CO adsorbed on bare Ge(111), with adatoms and rest atoms (2×2), coverage 0.60 per nm², intact / r²SCAN+rVV10 (remark: at best metastable, as a reacted form is lower in r2SCAN+rVV10) / closest nonbonded contact between adsorbate C and surface Ge: 3.38 angstrom / largest C-O bond length change upon adsorption: 0.001 angstrom